DFT results

formula; system; method; remark; log10 of the uptake rate on Mo(110) over that on SiO2 (150 °C); log10 of the uptake rate on Mo(110) over that on SiO2 (250 °C); log10 of the uptake rate on Mo(110) over that on SiO2 (350 °C)
clean (110) surface of molybdenum in comparison with amorphous SiO₂ bearing 4.1 OH per square nanometer; "initial uptake of triethylaluminium after the inhibitor aniline (100 Pa; a full layer wherever it stays), precursor pressure at the surface 10 Pa"; transition-state theory on r2SCAN+rVV10 (no better than guessing on published processes); "this method missed its lab check on sticking probabilities; first steps on ideal surfaces, not a film's selectivity; one patch of a glass that a learned potential made; the slab has a lower form; this approach missed its lab check on selectivity"; -6.4; -6.5; -6.5